Computed values

HISS gives Y on Hf's site in monoclinic HfO2 (space group P21/c) (net spin 2 μB at charge +1 and 1 μB at charge 0) (remark: the same atoms are lower as another defect; from an extrapolated curve; such values missed their lab check) a relaxation energy (charge +1, from the geometry of charge 0) of 1.35 eV and a Huang Rhys factor (charge +1, from the geometry of charge 0) of 44.
HISS predicts that interstitial Au in diamond cubic Si (space group Fd-3m) (net spin 1 μB at charge 0 and 0 μB at charge -1, in a metastable form at charge -1) (remark: one charge is never the lowest (negative U); such values missed their lab check) has a relaxation energy (charge 0, from the geometry of charge -1) of 0.01 eV, a Huang Rhys factor (charge 0, from the geometry of charge -1) of 0.22, an effective phonon energy (charge 0, along the 0/-1 configuration coordinate) of 36 meV, a relaxation energy (charge -1, from the geometry of charge 0) of 0.01 eV, a Huang Rhys factor (charge -1, from the geometry of charge 0) of 0.22 and an effective phonon energy (charge -1, along the 0/-1 configuration coordinate) of 35 meV.
DD-r²SCAN gives interstitial C in α-quartz SiO₂ (spin magnetic moments of 1 and 0 μB in charge states +1 and 0, respectively) (remark: one charge is never the lowest (negative U); the same atoms are lower as another defect; such values missed their lab check) a relaxation energy (charge +1, from the geometry of charge 0) of 1.27 eV, a Huang Rhys factor (charge +1, from the geometry of charge 0) of 20, an effective phonon energy (charge +1, along the +1/0 configuration coordinate) of 53 meV, a relaxation energy (charge 0, from the geometry of charge +1) of 1.40 eV, a Huang Rhys factor (charge 0, from the geometry of charge +1) of 20 and an effective phonon energy (charge 0, along the +1/0 configuration coordinate) of 61 meV.
DFT-r2SCAN gives a substitutional O impurity at the N site in β-Si₃N₄ (nitrogen site having 3 silicon neighbours, mean distance 1.73 Å, excess of spin-up over spin-down worth 0 μB at charge +1 and 1 μB at charge 0) (remark: one charge is never the lowest (negative U); such values missed their lab check) a relaxation energy (charge +1, from the geometry of charge 0) of 2.65 eV.
DFT-HSE06 gives interstitial Ru in hexagonal GaN (spin-polarized, total moment 1 μB at charge state +1 and 0 μB at charge state 0, not the lowest-energy structure but a metastable one at charge state 0) (remark: one charge is never the lowest (negative U); one charge would lose its carrier to a band; such values missed their lab check) a relaxation energy (charge +1, from the geometry of charge 0) of 1.24 eV, a Huang Rhys factor (charge +1, from the geometry of charge 0) of 58, an effective phonon energy (charge +1, along the +1/0 configuration coordinate) of 20 meV, an effective phonon energy (charge 0, along the +1/0 configuration coordinate) of 18 meV and an emission width at 0 K (hole capture at charge 0) of 0.37 eV.
DFT-HSE06 predicts that a vacancy of Si in 4H-SiC (space group P63mc) (on the hexagonal site of Si, net spin 2 μB at charge 0 and 3 μB at charge -1, in a metastable form at charge 0) (remark: may be a broken-symmetry spin state; such values missed their lab check) has a relaxation energy (charge 0, from the geometry of charge -1) of 0.24 eV, a Huang Rhys factor (charge 0, from the geometry of charge -1) of 3.6, an effective phonon energy (charge 0, along the 0/-1 configuration coordinate) of 53 meV, a relaxation energy (charge -1, from the geometry of charge 0) of 0.24 eV, a Huang Rhys factor (charge -1, from the geometry of charge 0) of 3.6 and an effective phonon energy (charge -1, along the 0/-1 configuration coordinate) of 53 meV.
DFT-HSE06 predicts that a substitutional Os impurity at the Ga site in InGaZnO₄ (space group P2/m, no. 10) (cation-ordered cell, M = 2 μB at charge +3, M = 1 μB at charge +2) (remark: such values missed their lab check) has a relaxation energy (charge +3, from the geometry of charge +2) of 0.94 eV, a Huang Rhys factor (charge +3, from the geometry of charge +2) of 26, an effective phonon energy (charge +3, along the +3/+2 configuration coordinate) of 31 meV, a relaxation energy (charge +2, from the geometry of charge +3) of 0.94 eV, a Huang Rhys factor (charge +2, from the geometry of charge +3) of 26 and an effective phonon energy (charge +2, along the +3/+2 configuration coordinate) of 31 meV.
DFT-HSE06 gives a substitutional Se impurity at the O site in sapphire (Al₂O₃) (spin magnetic moments of 1 and 0 μB in charge states +5 and +4, respectively) (remark: it has rearranged away from the named sites; an unsure charge correction; such values missed their lab check) a relaxation energy (charge +5, from the geometry of charge +4) of 1.29 eV, a Huang Rhys factor (charge +5, from the geometry of charge +4) of 31, an effective phonon energy (charge +5, along the +5/+4 configuration coordinate) of 33 meV, a relaxation energy (charge +4, from the geometry of charge +5) of 1.31 eV, a Huang Rhys factor (charge +4, from the geometry of charge +5) of 26 and an effective phonon energy (charge +4, along the +5/+4 configuration coordinate) of 41 meV.